Calculated properties

With HSE06+D3(BJ), we obtain for C6H10S6 (space group C2) (pressure: 6 GPa) a volume of 10 Å³/atom.
Calculations on Sn4CGe3 (space group P3m1) with DFT-HSE06 yield a volume of 25 Å³/atom.
With rev-vdW-DF2, we obtain for La2SiBr2 (space group P-3m1) a volume of 33 Å³/atom.
With DFT-HSE06, we obtain for NdAlSi2 (space group P-3m1) (+1.6% biaxial strain in the (0001) plane) a volume of 21 Å³/atom.